crystal, case, functional, remark, result
amorphous SiO₂ (4.1 OH/nm²), "etch step (*O)3SiF + H2O(g) → (*O)2SiF(OH) + *OH (H2O breaking the Si-O back bond), four-coordinate silicon site, initial bond distances 1.58 Å to fluorine and 1.60, 1.61 and 1.64 Å to oxygen, 1.45 nm² cell", rev-vdW-DF2//r²SCAN+rVV10, "r2SCAN+rVV10 missed its lab check on barriers; a higher saddle may lie on the way; one patch of a glass that a learned potential made; one site of one small amorphous model; the reference surface relaxed to a lower form; the surface is metastable, as it has a lower form", barrier height measured from the adsorbed state 1.20 eV; TS energy relative to separated reactants 0.56 eV; reverse barrier 1.95 eV
"Si(100)(2×1)-F, one F atop each dimer atom", "etch step (*Si)SiF3 + *Si-F → *Si + *Si + SiF4(g) (SiF4 leaving, with a neighbour's F; once the site has reacted with 2 F2), 1.18 nm² slab cell", rev-vdW-DF2//r²SCAN+rVV10, r2SCAN+rVV10 missed its lab check on barriers, activation energy 1.33 eV; energy barrier of the back reaction from the adsorbed products 1.05 eV